1. interstitial O near the Si(001)/HfSiO4 interface, 7.8 Å into the Si from interface 2, the lower (001) face of Si against HfSiO4, bonded to 2 Si at charge 0, Fermi level at the VBM of Si, against O2 molecules: DFT-HSE06 (remark: one site in one model; not converged with the cell's size; not checked against measurements) formation energy (q = 0) -2.76 eV
2. adsorbed Al(N(CH3)2)F on Ni2Al3(10-11) with Al termination: rev-vdW-DF2 (remark: this method missed its lab check) formation energy relative to Al(s), CH4(g), NH3(g), HF(g) and H2(g) -1.43 eV
3. O interstitial in amorphous In-Zn-O (In:Zn = 2:1), at a site where it rests at charge 0 as a peroxide ion, with O bonded to In at 2.16 Å, In at 2.36 Å, In at 2.43 Å, In at 2.57 Å, and O bonded to In at 2.20 Å, In at 2.31 Å, Fermi level at the conduction band minimum, against ½O2: DFT-HSE06 (remark: a learned potential made the glass; not checked against measurements, and a related check on crystals missed; a single hole may be bound too weakly; one site in one model; a lower form of another sort isn't counted) defect formation energy, q = -1 0.81 eV
4. H_i near the Al2O3/Al0.25Ga0.75N(0001) interface, 0.9 Å into the Al0.25Ga0.75N from interface 2, the N face, (000-1), of Al0.25Ga0.75N against Al2O3, bonded to 1 N at charge +1, bonded to 2 Al at charge -1, Fermi level at the VBM of Al0.25Ga0.75N, against H2 molecules: DFT-HSE06 (remark: one site in one model; the H stays a proton, with its electrons on the stack's own atoms; not checked against measurements) formation energy (q = 0) 2.47 eV
5. SiH3SiH2SiH2 adsorbed on Ru/Si-terminated CsCl-type RuSi(110) precovered with 2.1 tmm per nm², 0.97 nm² cell, tmm: trimethylenemethane: r²SCAN+rVV10//rev-vdW-DF2 (remark: the same calculation in rev-vdW-DF2 missed its lab check on clean surfaces; the surface itself rearranges; an adsorbate has partly split) formation energy relative to SiH4(g) and H2(g) -3.56 eV, change in adsorption energy relative to the clean surface (positive = weaker binding) 0.00 eV
6. COOH adsorbed on Rh(211) precovered with 1.7 hfac per nm², 1.78 nm² cell, hfac: hexafluoroacetylacetonate: RPBE//rev-vdW-DF2 (remark: the same calculation in rev-vdW-DF2 missed its lab check on clean surfaces; the layer has a lower arrangement that the search missed; the search may have missed a lower arrangement of the layer) formation energy referenced to gas-phase H2O, CH4 and H2 1.61 eV
7. SiI adsorbed on Si-terminated TaSi2(10-12) precovered with 7.9 Si per nm², 1.53 nm² cell: optB88-vdW//rev-vdW-DF2 (remark: the same calculation in rev-vdW-DF2 missed its lab check on clean surfaces; the surface itself rearranges) formation energy referenced to gas-phase SiH4, HI and H2 -1.30 eV, change in adsorption energy relative to the clean surface (positive = weaker binding) 0.27 eV
8. interstitial H near the Ge(001)/Al2O3 interface, 0.7 Å into the amorphous Al2O3 from interface 1, the upper (001) face of Ge against Al2O3, bonded to 1 O at charge +1, bonded to 1 O at charge -1, Fermi level at the VBM of Ge, against H2 molecules: DFT-r2SCAN (remark: one site in one model; its depth differs with its charge; not checked against measurements) formation energy (q = +1) -1.42 eV
9. CH3CH(CH3)NCHCNC(CH3)CH3 on Co/Si-terminated CoSi2(110): rev-vdW-DF2 (remark: this method missed its lab check) formation energy referenced to gas-phase CH4, NH3 and H2 6.34 eV
10. AlCl3F* on Al3Ta(110) (Al-terminated) with 8.6 F per nm² pre-adsorbed, surface cell area 1.4 nm²: r²SCAN+rVV10//rev-vdW-DF2 (remark: the same calculation in rev-vdW-DF2 missed its lab check on clean surfaces; the surface itself rearranges; an adsorbed state may be short-lived) reaction energy to form it from solid aluminum and gaseous HCl, HF and H2 -7.02 eV
11. O interstitial in amorphous In-Ga-Zn-O (In:Ga:Zn = 2:1:3), at a site where it rests at charge 0 as a peroxide ion, with O bonded to Zn at 2.01 Å, Ga at 2.13 Å, Zn at 2.39 Å, and O bonded to Zn at 1.98 Å, Zn at 2.09 Å, In at 2.50 Å, Fermi level at the conduction band minimum, against ½O2: HISS (remark: a learned potential made the glass; not checked against measurements, and a related check on crystals missed; one site in one model; includes a lasting rearrangement of the glass) defect formation energy, q = -2 -1.15 eV
12. Al(CH3)2 adsorbed on the N(CH3)2-precovered Al-terminated Al3Ti(110) surface (3.6 N(CH3)2/nm²), surface cell area 1.4 nm²: RPBE//rev-vdW-DF2 (remark: the same calculation in rev-vdW-DF2 missed its lab check on clean surfaces; the layer rearranges into a higher form than its reference, and a lower one may exist; an adsorbed state may be short-lived) formation energy w.r.t. Al(s) + CH4(g) + H2(g) 1.96 eV, change in adsorption energy relative to the clean surface (positive = weaker binding) 0.91 eV
13. near-interfacial O_i defect in the a-HfO2/single-layer WS2 heterostructure, 0.1 Å into the monolayer WS2 from interface 1, bonded to 1 S at charge 0, bonded to 1 H + 1 Hf at charge -2, Fermi level at the VBM of monolayer WS2, against O2 molecules: HSE06+D3(BJ) (remark: one site in one model; not checked against measurements) formation energy (q = 0) -0.70 eV, formation energy (q = -1) 1.24 eV
14. H adatom on Al/Ni-terminated NiAl(110) with 4.3 N(CH3)2 per nm² preadsorbed, surface cell area 0.94 nm²: rev-vdW-DF2 (remark: this method missed its lab check on clean surfaces) E_f [reference species: H2(g)] -0.41 eV, change in adsorption energy relative to the clean surface (positive = weaker binding) -0.10 eV
15. cyclo[C(CH)CCHCHCH] on Si-terminated ZrSi2(021) (c < a < b): RPBE//rev-vdW-DF2 (remark: the same calculation in rev-vdW-DF2 missed its lab check) formation energy relative to CH4(g) and H2(g) 7.70 eV
16. OH* on NiSi2(111) (Si-terminated) with 10.4 O per nm² pre-adsorbed, surface cell area 1.15 nm²: rev-vdW-DF2 (remark: this method missed its lab check on clean surfaces; the surface itself rearranges; the layer rearranges into a lower form than its reference; may include a further rebuilding of the surface) formation energy relative to H2O(g) and H2(g) -1.27 eV, change in adsorption energy relative to the clean surface (positive = weaker binding) -0.13 eV
17. adsorbed Ta(HI)(NH)I4 species on the N-terminated (10-11) facet of ε-phase TaN: r²SCAN+rVV10//rev-vdW-DF2 (remark: the same calculation in rev-vdW-DF2 missed its lab check; some starts fell apart, so it may be short-lived) reaction energy to form it from solid tantalum and gaseous HI, NH3 and H2 -7.82 eV
18. CH3CH2O* on tmm-precovered Ru(0001) (2.9 tmm/nm²), 1.02 nm² cell, tmm: trimethylenemethane: optB88-vdW//rev-vdW-DF2 (remark: the same calculation in rev-vdW-DF2 missed its lab check on clean surfaces) formation energy referenced to gas-phase CH4, H2O and H2 1.24 eV, change in adsorption energy relative to the clean surface (positive = weaker binding) 0.62 eV
19. Ru(C2H5)Cl(CO)3 on Al/Ru-terminated RuAl(110): optB88-vdW//rev-vdW-DF2 (remark: the same calculation in rev-vdW-DF2 missed its lab check; a ligand is bound by another atom than usual) formation energy relative to Ru(s), CH4(g), H2O(g), HCl(g) and H2(g) 2.68 eV
20. N substituting for O near the a-SiO2/a-InGaZnO4 interface, 3.0 Å into the amorphous InGaZnO4 from interface 1, at a site bonded to 1 Ga + 1 In + 2 Zn, Fermi level at the VBM of amorphous InGaZnO4, against N2 molecules and O2 molecules: DFT-r2SCAN (remark: one site in one model; includes a wider rearrangement of the stack; an unsure charge correction; its depth differs with its charge; not checked against measurements) formation energy (q = +3) 1.43 eV
21. CH2N on Al-terminated ZrAl3(110) with the ZrAl₃-type (D0₂₃) structure: r²SCAN+rVV10//rev-vdW-DF2 (remark: the same calculation in rev-vdW-DF2 missed its lab check) formation energy referenced to gas-phase CH4, NH3 and H2 0.62 eV
22. OOH adsorbed on Ir(111) precovered with 1.9 (MeCp) per nm², 1.61 nm² cell: rev-vdW-DF2 (remark: this method missed its lab check on clean surfaces; an adsorbed state may be short-lived) formation energy relative to H2O(g) and H2(g) 2.92 eV
23. Ga vacancy near the interface of SiO2 on the polar faces of GaN, 1.2 Å into the GaN from interface 2, the N face, (000-1), of GaN against SiO2, at a site bonded to 4 N, Fermi level at the VBM of GaN, against α-Ga: DFT-r2SCAN (remark: one site in one model; includes a wider rearrangement of the stack; not converged with the cell's size; not checked against measurements) formation energy (q = +3) 3.23 eV, formation energy (q = +2) 3.67 eV, formation energy (q = +1) 4.52 eV, formation energy (q = 0) 5.54 eV
24. CH2CHCH adsorbed on Ni-terminated δ-Ni2Si(100) (axes b < a < c) precovered with 15.3 Si per nm², 1.05 nm² cell: r²SCAN+rVV10//rev-vdW-DF2 (remark: the same calculation in rev-vdW-DF2 missed its lab check on clean surfaces; the surface itself rearranges) formation energy relative to CH4(g) and H2(g) 2.57 eV, change in adsorption energy relative to the clean surface (positive = weaker binding) -0.48 eV
25. Ti(C6H6) adsorbed on Si/Ti-terminated Ti5Si3(0001): optB88-vdW//rev-vdW-DF2 (remark: the same calculation in rev-vdW-DF2 missed its lab check; the program warned about an electronic state) formation energy w.r.t. Ti(s) + CH4(g) + H2(g) 4.09 eV
26. interstitial N2 in a-InGaZnO with In:Ga:Zn = 1:1:2, void-adjacent site where it sits as molecular N2 in charge state 0, neither N bonded to a metal, E_F at the CBM, relative to N2 gas: DD-PBE0 (remark: a learned potential made the glass; not checked against measurements; without dispersion; one site in one model) defect formation energy, q = 0 1.16 eV
27. an O vacancy near the interface of Al2O3 on As-terminated In0.5Ga0.5As(001), 1.3 Å into the amorphous Al2O3 from interface 2, the lower As-terminated (001) face of In0.5Ga0.5As against Al2O3, at a site bonded to 3 Al, Fermi level at the VBM of In0.5Ga0.5As, against O2 molecules: DFT-HSE06 (remark: one site in one model; includes a wider rearrangement of the stack; not converged with the cell's size; a lower structure may be missing; not checked against measurements) formation energy (q = +2) 4.67 eV
28. N substituting for O near the a-Al2O3/a-In3GaZn2O8 interface, 0.1 Å into the amorphous In3GaZn2O8 from interface 1, at a site bonded to 1 Al + 1 Ga + 1 In, Fermi level at the VBM of amorphous In3GaZn2O8, against N2 molecules and O2 molecules: HISS (remark: one site in one model; includes a wider rearrangement of the stack; not converged with the cell's size; an unsure charge correction; its depth differs with its charge; not checked against measurements) formation energy (q = +4) -5.71 eV
29. O interstitial in amorphous In-Ga-O (In:Ga = 2:1), site hosting a peroxide anion at net defect charge 0, cation–O distances 1.92 Å (Ga) and 2.18 Å (In) for one atom, 2.15 and 2.26 Å (both In) for the other, electron chemical potential at the CBM, ½O2 reference state: HISS (remark: a learned potential made the glass; not checked against measurements, and a related check on crystals missed; a single hole may be bound too weakly; one site in one model) defect formation energy, q = -1 0.11 eV
30. SiH3SiHSiH3* on NbSi2(10-12) (Si-terminated) with 9.1 Cl per nm² pre-adsorbed, surface cell area 1.53 nm²: RPBE//rev-vdW-DF2 (remark: the same calculation in rev-vdW-DF2 missed its lab check on clean surfaces; the surface itself rearranges; the layer rearranges into a higher form than its reference, and a lower one may exist; the layer has a lower arrangement that the search missed; the search may have missed a lower arrangement of the layer; may include a further rebuilding of the surface) formation energy relative to SiH4(g) and H2(g) 1.35 eV
31. O vacancy near the interface of a-HfO2 on ML MoS2, HfO2 (amorphous), 5.0 Å in from interface 2, site with hafnium coordination 3, μ_e at the valence band top of MoS2 (monolayer), energy referred to O2 molecules: HISS (remark: one site in one model; not checked against measurements) formation energy (q = +1) 4.05 eV, formation energy (q = 0) 7.02 eV
32. N on O's site near the interface of amorphous HfO2 on amorphous InGaZn4O7, 0.2 Å into the amorphous InGaZn4O7 from interface 2, at a site bonded to 2 Hf + 1 Zn, Fermi level at the VBM of amorphous InGaZn4O7, against N2 molecules and O2 molecules: DFT-HSE06 (remark: one site in one model; includes a wider rearrangement of the stack; not converged with the cell's size; not checked against measurements) formation energy (q = +4) -4.29 eV, formation energy (q = +3) -2.18 eV